{"formula": "orthorhombic RbKPtTe2", "sg": "Imm2", "xc": "r2SCAN meta-GGA", "V/N [Å3/atom]": 34}
{"formula": "orthorhombic MgVO3(010) surface", "sg": "Cmcm", "case": "t_film = 20.3 Å", "xc": "r2SCAN meta-GGA", "magnetization M [μB/atom]": 0.2}
{"formula": "L12 Fe3Ga", "case": "Ga-site Si, site fraction 1/8", "xc": "DFT (PBEsol)", "D(E) averaged from about 0.4 eV below to about 0.4 eV above EF [states/eV per atom]": 0.663, "spin polarization near EF [%]": -17.60, "net spin magnetic moment per cell [Bohr magnetons]": 54.46, "largest local spin magnetic moment μ_spin [Bohr magnetons]": 2.348}
{"formula": "monoclinic CaIrB(100) surface", "sg": "C2/m", "case": "t_film = 10.5 Å", "xc": "HSE06 hybrid DFT", "calculated electronic band gap [eV]": 0.0}
{"formula": "cubic magnesium orthosilicate (Mg2SiO4)", "sg": "Fd-3m", "case": "O-site Br, site fraction 1/32", "xc": "HSE06 hybrid DFT", "calculated largest Eg near the Fermi energy [eV]": 3.030, "calculated highest occupied to lowest unoccupied eigenvalue gap [eV]": 2.367, "net spin magnetic moment per cell [Bohr magnetons]": 1, "largest local spin magnetic moment μ_spin [Bohr magnetons]": 0.121, "measured": "undoped Mg2SiO4 (forsterite, olivine, Pnma): band gap = 8.8 eV (approximate)"}
{"formula": "orthorhombic Cu6Zn5Al(010) surface", "sg": "Cmmm", "case": "t_film = 12.6 Å", "xc": "r²SCAN+rVV10", "E_vac − EF [eV]": 4.9}
{"formula": "tetragonal Sr8BiSb5", "sg": "I-4", "case": "neutral antisite Sb on the Sr sublattice (site 1 of 2), cell size N_atoms = 28", "xc": "r²SCAN+SOC", "D(E) averaged from about 0.4 eV below to about 0.4 eV above EF [states/eV per atom]": 0.500}
{"formula": "Ti5VGa6", "sg": "Immm", "case": "(001) surface, 5.8 Å film", "xc": "HSE06 hybrid DFT", "remark": "doubtful: it includes the strain energy of another functional's geometry", "surface energy [J m-2]": 1.7}
{"formula": "Ti3Ir2Zn3", "sg": "P-62m", "case": "neutral Ir-on-Ti antisite, 24-atom cell", "xc": "r2SCAN meta-GGA", "D(E) averaged from about 0.4 eV below to about 0.4 eV above EF [states/eV per atom]": 0.534}
{"formula": "orthorhombic ScRhGe", "sg": "Pnma", "case": "Sc-site Ti, site fraction 1/8", "xc": "DFT (PBEsol)", "D(E) averaged from about 0.4 eV below to about 0.4 eV above EF [states/eV per atom]": 0.537}
{"formula": "tetragonal Cd4AsSe2I(100) surface", "sg": "I-42m", "case": "t_film = 12.4 Å", "xc": "r2SCAN meta-GGA", "surface energy [J m-2]": 0.4}
{"formula": "SrMn2F6", "sg": "C2/m", "xc": "r2SCAN meta-GGA", "remark": "not the ground state", "V/N [Å3/atom]": 16}